Calculated properties

formula  symmetry  method  mean atomic volume [Å^3/atom]
HfAg$_3$NaTe$_4$  P$\bar{4}$3m, no. 215  GGA-PBEsol  31.1